Crystal  Space group  System  Functional  Remark  Result  experimental value
ZrTiCu  I4mm  -  DFT (r2SCAN)  -  bulk modulus B_0 122 GPa  -
monoclinic Cu₂TiTe₃  C2/m  neutral Cu vacancy (V_Cu), Cu-rich  DFT (r2SCAN)  -  defect formation energy 0.2 eV  -
triclinic Ag₈Hg₇CrSb₈Se₁₆  P1  -  r2SCAN+rVV10  the magnetic order is undecided  largest atom-resolved magnetic moment 3.42 μ_B; saturation magnetisation μ_0M_s 0.04 T; energy change from FM to the most stable non-FM ordering 1 meV per magnetic atom  -
orthorhombic SrY₂S₄  Pnma  -  HISS  -  theoretical bandgap energy E_g from HISS 3.21 eV; theoretical HISS minimum direct gap minus fundamental gap 0.00 eV  band gap 3.1 eV (orthorhombic)